Calculated properties

A neutral missing calcium atom in Zn2CaSb2 [No. 164] (30-site supercell, all Δμ = 0 relative to the elemental phases) was studied in PET-OMAD-S (machine-learned potential), where its formation enthalpy equals 3.1 eV. Within PBE, a neutral missing mercury atom in HgCdTe2 [No. 115] (32-site supercell, all Δμ = 0 relative to the elemental phases) is found to have a formation enthalpy of 1.6 eV. A neutral missing germanium atom (next to 2 Si and 2 Sn) in SnSi3Ge4 [No. 25] (32-site supercell, all Δμ = 0 relative to the elemental phases) was studied in PBE, where its formation enthalpy equals 1.9 eV. Within r2SCAN, a neutral tin-on-cadmium antisite in SnCdBaH2 [No. 156] (40-site supercell, all Δμ = 0 relative to the elemental phases) is found to have a formation enthalpy of 0.9 eV. Within AM05, a neutral missing tellurium atom in LiKTe [No. 129] (+1.5% biaxial (001) strain, 24-atom supercell, elemental reference states) (remark: doubtful: it includes the strain energy of another functional's geometry) is found to have a formation enthalpy of 3.9 eV. Within PBE, a neutral Mg vacancy (site 1 of 2) in Mg4MnO5 [R-3m] (40-atom cell, from the pure elements) is found to have a formation enthalpy of 3.5 eV. A neutral cadmium-on-sodium antisite in SnCdNa2 [No. 194] (32-site supercell, all Δμ = 0 relative to the elemental phases) was studied in PBE (remark: doubtful: it includes the strain energy of another functional's geometry), where its formation enthalpy equals 0.9 eV. Neutral carbon at an interstitial site in ZrHf3N4 [No. 139] (32-site supercell, all Δμ = 0 relative to the elemental phases) was studied in WC (remark: doubtful: it includes the strain energy of another functional's geometry), where its formation enthalpy equals 4.1 eV. Within LDA, a neutral Se vacancy (site 1 of 4) in NbW3S4Se4 [Pm] (24-atom cell, from the pure elements) (remark: doubtful: it includes the strain energy of another functional's geometry) is found to have a formation enthalpy of 3.3 eV. A neutral missing oxygen atom (site 1 of 4) in Ti2PbSrO6 [No. 25] (30-site supercell, all Δμ = 0 relative to the elemental phases) was studied in PBEsol (remark: doubtful: it includes the strain energy of another functional's geometry), where its formation enthalpy equals 5.8 eV. Within PBE, a neutral missing cobalt atom in fluorite-type CoSi2 [No. 225] (silicon-rich, 24 atoms/cell) (remark: doubtful: it includes the strain energy of another functional's geometry) is found to have a formation enthalpy of 1.0 eV. Within LDA, a neutral tin-on-silicon antisite (site 4 of 5) in SnSi5C6 [No. 156] (48-site supercell, all Δμ = 0 relative to the elemental phases) (remark: doubtful: it includes the strain energy of another functional's geometry) is found to have a formation enthalpy of 2.5 eV.